{"compound": "Ga4In4Se5S3", "system": "ultrathin sheet", "method": "GGA-PBE", "energy of mixing from In8Se5S3 and Ga8Se5S3 as such sheets [meV/atom]": 14.87}